Calculated properties

isolated slab with 6 metal-atom layers built from bulk P42/nmc Hf0.5Zr0.5O2 in the (101) orientation, orientation indexed in a 3.6 × 3.6 × 5.2 Å cell, Hf/Zr plane-by-plane ordering, bare, Nd_Hf (2) with V_O (1) per 45 Å² cell, dopants in the middle of the film by PBEsol on r2SCAN+rVV10 geometries (remark: not checked against measurements; includes the doped film's leaving its phase) => ΔE_sol for host + hexagonal Nd2O3 → Nd-doped host + monoclinic HfO2 -0.525 eV per Nd, magnitude of the dopant-induced change in the vacuum potential step across the slab 0.38 eV